Crystal	Space group	Theory	Remark	Electronic DOS in a window of about ±0.4 eV centered on the Fermi energy [states/eV per atom]
PtAg₃	Pm3̄m	r²SCAN	doubtful	0.258